Within r2SCAN+rVV10, the reaction ZrCl3* + F* + HCl(g) → ZrCl4* + HF(g) at a top Zr atom (originally bonded to 6 F; already out on the surface, 6.4 Å from its lattice site) on fluorine-terminated m-ZrO2(-111) with a F surface density of 18.0 nm⁻² (after surface restructuring, in a cell of 1.33 nm²) (remark: not checked against measurements; a state may be metastable; the surface has many rebuilt forms, and lower ones may exist; the surface is metastable, as it has a lower form) is found to have a reaction energy of the ligand's uptake of 0.50 eV.
The reaction AlBr2* + F* + SiBr4(g) → AlBr3* + SiFBr3(g) at a top Al atom (originally bonded to 5 F) on α-AlF3(11-20) (A = 1.39 nm² per surface cell) was studied in rev-vdW-DF2//r2SCAN+rVV10 (remark: not checked against measurements; a state may be metastable), where its reaction energy of the ligand's uptake equals 0.15 eV.